compound  space group  theory  ΔE(VB1–VB2) [eV]
Ag$_{10}$Ge$_{3}$S$_{11}$  #2  DFT-r2SCAN  0.00
strontium pyrovanadate  #36  DFT-r2SCAN  0.00
C$_{10}$H$_{20}$N$_{2}$NiS$_{4}$  #14  r2SCAN+rVV10  0.00
Rb2In2As2O  C2/m  r2SCAN+rVV10  0.00
barium yttrium palladium selenide BaY$_{2}$PdSe$_{4}$  #63  r2SCAN+rVV10  0.08
HgIn$_{4}$P$_{4}$S  #160  r2SCAN+rVV10  0.00
LiSrLaS3  Pnma  DFT-r2SCAN  0.01
SrBiO$_{2}$Cl  #63  DFT-r2SCAN  0.35
sodium alanate  #63  DFT-r2SCAN  0.00
lithium zinc hydride Li$_{4}$ZnH$_{6}$  #9  DFT-r2SCAN  0.00
rubidium thallium bromide RbTl$_{3}$Br$_{6}$  #14  r2SCAN+rVV10  0.00
K$_{3}$OAt  #221  r2SCAN+rVV10  0.00
Sr$_{3}$P$_{2}$F  #15  r2SCAN+rVV10  0.00
Sn$_{2}$SiSe$_{4}$  #11  r2SCAN+rVV10  0.17
K3YU2O9  P-3m1  DFT-r2SCAN  0.03
SnGe$_{2}$Se$_{3}$  #156  r2SCAN+rVV10  0.53